Computed values

GeO2 [C2/m], (110) surface, 11.3 Å film / r²SCAN / IP: 7.45 eV
ordered Mg0.5Cd0.5S [Pmmn, orthorhombic], (010) surface plane, film 13.2 angstroms in thickness / PBEsol / IP: 5.31 eV
ZrSnS4, sheet / LDA / IP: 6.88 eV
TeSO4 [Ima2, orthorhombic], (010) surface plane, film 12.3 angstroms in thickness / HSE06 / IP: 7.99 eV
BiSbTe3 [R3m, rhombohedral], freestanding sheet, thickness of 2 layers / PBEsol+D3 / IP: 5.01 eV
Rb2MgFeH6 [P-3m1], (11-20) surface, 11.9 Å film / HSE06 / IP: 3.76 eV
AlGaBAs3 [Cm, monoclinic], (010) surface plane, film 5.6 angstroms in thickness / sX-LDA / IP: 5.65 eV
Y2Zr2O7 [C2/m], (010) surface, 4.7 Å film / HSE12 / IP: 6.43 eV
Mg3N2 [P63/mmc, hexagonal], (10-10) surface plane, film 6.0 angstroms in thickness / r²SCAN / IP: 3.41 eV
SnBa2Te3 [P-3m1, trigonal], (11-20) surface plane, film 4.8 angstroms in thickness / HISS+SOC / IP: 4.52 eV
InGaP2 [R-3m], (11-20) surface, 9.9 Å film / r²SCAN / IP: 4.94 eV
TaCuSrS4 [P21/m, monoclinic], (100) surface plane, film 11.1 angstroms in thickness / r²SCAN / IP: 5.29 eV
NiNaO2 [Pmmn, orthorhombic], (010) surface plane, film 9.0 angstroms in thickness / PBEsol / IP: 4.03 eV
CrBaO4 [Cmcm, orthorhombic], (001) surface plane, film 11.9 angstroms in thickness / r²SCAN / IP: 7.15 eV
HgZn2S3 [R3m], (11-20) surface, 7.8 Å film / HSEsol / IP: 6.63 eV
PdCs2H4 [P42/mnm, tetragonal], (100) surface plane, film 15.3 angstroms in thickness / WC / IP: 4.03 eV